compound, symmetry, method, result, measured
HfZrTi2O8, Pmm2, DFT (PBEsol), hole effective mass (harmonic mean over directions) 1.764 m_0, -
AlB2-type HfB2, P6/mmm, DFT (r2SCAN), single-crystal elastic constant C33 470.3 GPa; single-crystal elastic constant C44 273.5 GPa; Poisson's ratio (Voigt–Reuss–Hill average) 0.131; polycrystalline longitudinal sound velocity 7.329 km/s; S-wave velocity of the polycrystalline material 4.776 km/s; elastic-constant Debye temperature T_D 727.1 K, "Poisson's ratio = 0.12 (AlB2 type), Debye temperature = 499 K (calorimetric, low-temperature heat capacity)"
C2SiZr, P63mc, DFT (PBE), average electron effective mass 0.47 m_0, -
AlLaTe3, P3m1, MACE-MPA-0+D3(BJ) (machine-learned potential), ΔH_f -0.82 eV atom⁻¹, -